First-principles data

At the rev-vdW-DF2 level, COOH on chd-precovered Ru(0001) (1.9 chd/nm²) (1.59 nm² cell, chd: 1,3-cyclohexadiene) shows a shortest interfacial O–Ru bond, adsorbate O to surface Ru of 2.18 Å, a shortest interfacial C–Ru bond, adsorbate C to surface Ru of 2.03 Å, a longest O-C bond length in the adsorbate of 1.36 Å and an adsorbate O–H bond length of 0.98 Å.